hexagonal ScCl3 [P63/mcm], start: r²SCAN by GW (G0W0@r2SCAN) => calculated energy gap 5.9 eV